wolframite-type InVO4 (P2/c) / r2SCAN / formation energy -2.22 eV per atom
Al₂MgO₄ spinel / r2SCAN0 / computed band gap 8.63 eV
defect chalcopyrite Ga₂HgTe₄ / r2SCAN+rVV10 / lattice thermal conductivity along a at 300 K by the Boltzmann equation in r2SCAN 1.94 W/(m K) / lattice thermal conductivity along b at 300 K by the Boltzmann equation in r2SCAN 1.94 W/(m K) / lattice thermal conductivity along c at 300 K by the Boltzmann equation in r2SCAN 1.88 W/(m K) / free path beyond which half of the heat is carried at 300 K by the Boltzmann equation in r2SCAN 77.4 nm / mean lattice thermal conductivity with one isotope of each element at 300 K by the Boltzmann equation in r2SCAN 1.93 W/(m K) / share of the heat-carrying phonons' scattering that is by four-phonon collisions at 300 K by the Boltzmann equation in r2SCAN 14.2 %
Bi₈Te₃ (R3̄m) / Boltzmann equation in r2SCAN+D4 (remark: without scattering by electrons; metallic, and in good metals electrons carry most of the heat; the lattice part leaves out scattering by electrons, so may be too high) / mean lattice thermal conductivity at 300 K by the Boltzmann equation in r2SCAN 1.49 W/(m K)
BaMgGe (P4/nmm) / r2SCAN with spin-orbit coupling / band gap by r2SCAN with spin-orbit coupling 0.00 eV
double perovskite BiNaCs₂Cl₆ / r2SCAN's bands fitted to HSE06's (with spin-orbit coupling) / band gap of the bands used, in HSE06 with spin-orbit coupling 3.72 eV
CoBa₃N₃ (P6₃/m) / r2SCAN / density 5.34 g/cm³ / energy above competing phases -12 meV/atom / cohesive energy 4.22 eV/atom / states at Fermi level 0.15 per eV per atom
AgPd₂ (Immm) / r2SCAN / volume 15.7 Å³ per atom
Sn₂Pd₃Ba (213̄1) surface (P6mm) / r2SCAN / surface energy 0.79 J/m²
galena (PbS) / r2SCAN+rVV10 / bulk modulus 61 GPa [observed: bulk modulus 62 GPa (298 K, adiabatic)]
SnIrLu (P6̄2m) / r2SCAN / shear modulus 51 GPa / Young's modulus 137 GPa
WZ GaAs / G₀W₀@r2SCAN / electrons' onset of fast impact ionisation by G0W0 5.54 eV / computed band gap by G0W0, as the ionisation rates use it 1.39 eV / holes' onset of fast impact ionisation by G0W0 4.9 eV / lifetime of electrons 15 eV above the conduction bottom by G0W0 0.54 fs [observed: GaAs (sphalerite, F-43m): band gap 1.43 eV (at Γ)]
MoYO₃ (Pnma) / r2SCANh / largest atomic moment 1.56 μB / magnetisation 0.00 T / lead of parallel spins over the best other order -125 meV per magnetic atom
Ge₃Te₄ (R3̄m), temperature: 300 / HSE06+D3 / share of the heat-carrying phonons' scattering that is by four-phonon collisions at 300 K by the Boltzmann equation in HSE06 7.7 % / free path beyond which half of the heat is carried at 300 K by the Boltzmann equation in HSE06 13.9 nm
Al₅Pt₃Ce₂ (Cmc2₁) / r2SCAN / volume 18.6 Å³ per atom
MgCaSi₂O₆ diopside / r2SCAN, from the elastic constants / longitudinal sound speed of a polycrystal 8.08 km/s / shear sound speed of a polycrystal 4.74 km/s / Debye temperature from the elastic constants 699 K [observed: longitudinal speed of sound 7700 m/s (diopside, 298 K, average over crystal directions), transverse speed of sound 4520 m/s (diopside, isotropic Voigt-Reuss-Hill average from single-crystal elastic constants), Debye temperature 662 K (298 K, from elastic constants)]
chalcopyrite SnBeAs₂ / AMSET without the carriers' screening of phonons (r2SCAN's bands fitted to HSE06's, with spin-orbit coupling) / mobility of holes at 900 K by AMSET 88 cm²/(V s) / peak power factor with holes at 900 K by AMSET 55.5 μW/(cm K²) / Seebeck coefficient with 10¹⁹ holes per cm³ at 900 K by AMSET 410 μV/K / peak figure of merit with holes at 900 K for an assumed lattice 1.72 / mobility of holes at 900 K by AMSET along the second-best axis 92 cm²/(V s) / rate at which polar phonons scatter holes in the pure crystal at 900 K 42.0 per ps
Ac5Pt2O12 (C2/m), (001) surface / r2SCAN / surface energy 0.95 J/m²
NbOsB (Pbam), (021) surface / r2SCAN / surface energy 3.33 J/m²
InMg₂PN₄ (Pmn2₁) / BSE on r2SCAN / linear dichroism of the N K edge 2.42 Mb / depth of the N K edge's first peak under the conduction band by the Bethe-Salpeter equation 0.3 eV
tetragonal WCaSr₂O₆ (1 0 1) surface / r2SCAN (remark: perhaps lowered by a distortion) / surface energy 1.15 J/m²
ZnGdCsO₃ (Cmcm) / HSE06 / computed band gap 4.38 eV
SnBa₃N (P2₁/c) / HSE06 / computed band gap 0.27 eV
CrZn5 (Cmmm), (131) surface / r2SCAN / surface energy 0.93 J/m²
Mg6CdZnO8 (P4/mmm) / r2SCAN / density 4.69 g/cm³ / energy above competing phases 79 meV/atom / cohesive energy 4.73 eV/atom
ZrNF (P2₁/c) / HSE06 / computed least direct gap 3.78 eV
CoMoB₂ (Pnma) / anisotropic Eliashberg theory in PBEsol / superconducting temperature by anisotropic Eliashberg theory 4.2 K
Ba2ZnSe3 (Pnma) / HSE06 / computed band gap 2.62 eV
Sn₃Ag₅ (1 1 1) surface (Cmcm) / r2SCAN / work function 4.31 eV
RbMn2Se4 (P2/m), double counting: fixed, bands: r2scan, kelvin: 600 / r2SCAN+DMFT at 600 K with no U on the anions and a fixed double counting / resistivity's change with a tenth of the assumed scattering rate 7 % / paramagnet's power factor at 600 K by DMFT 5.0 μW/(cm K²) / paramagnet's electronic thermal conductivity at 600 K by DMFT 2.1 W/(m K)
1T-HfS₂ / r2SCAN+rVV10 / formation energy -1.82 eV per atom
LuMoO4 (P-1) / r2SCAN+rVV10 / static dielectric constant 17.8